Simulation summary

[r2SCAN+rVV10] thallium niobium selenide Tl2NbSe2 (R3m): energy cost of exfoliation per unit area (ΔE_exf) = 36.1 meV/Å^2, exfoliation energy excluding the vdW contribution = 18.4 meV/Å^2
[DFT (r2SCAN)] cesium copper thorium selenide CsCuThSe3 (Cmcm), elements: metals (remark: another defect is cheaper): minimum site-exchange energy of two unlike atoms = 4.41 eV
[DFT (r2SCAN)] intermetallic BaLaPt50 (R-3): bulk modulus K = 227 GPa
[r2SCAN+rVV10] Mg3CdS4 (Pmn21), (010) surface, another cut: surface energy per unit area = 0.7 J/m^2
[r2SCAN+rVV10] potassium lanthanum tin telluride KLa3SnTe3 (P21/m), (001) surface: surface energy per unit area = 0.5 J/m^2
[r2SCAN+rVV10] radium cadmium oxide Ra2CdO3 (Pnma), (001) surface (remark: from the mean of two faces 1.0 eV apart): CBM depth below vacuum (semi-local functional) = 1.90 eV, ionisation energy I at the semilocal level = 3.79 eV
[DFT (r2SCAN)] LaIr2InN (Cmcm), (132) surface: surface energy per unit area = 1.2 J/m^2
[DFT (r2SCAN)] Ge3Se5(01-13) slab (P-3m1): surface energy per unit area = 0.1 J/m^2
[DFT (r2SCAN)] lithium tantalum oxide Li8TaO6 (P-1): total magnetic moment per atom = 0.0 μ_B/atom
[DFT (r2SCAN)] Ca12CuMg5Ir6O36 (P-1) (remark: the magnetic order is undecided): max. atomic moment = 1.13 μB, magnetisation μ0M = 0.09 T
[DFT (r2SCAN)] lead technetium oxide Pb15TcO16 (I4mm) (remark: the magnetic order is undecided): total magnetic moment per atom = 0.1 μ_B/atom
[DFT (r2SCAN)] intermetallic TiWPb (P4/nmm): total magnetic moment per atom = 0.0 μ_B/atom